At the r2SCAN+rVV10 level, the N_{i} defect in In2Te (P-3m1, trigonal) shows a binding energy of one added N atom of -0.84 eV, a volume that one added N atom takes up of 9.3 Å³ and a change of the cell's net moment with one N atom added of 0.00 μB.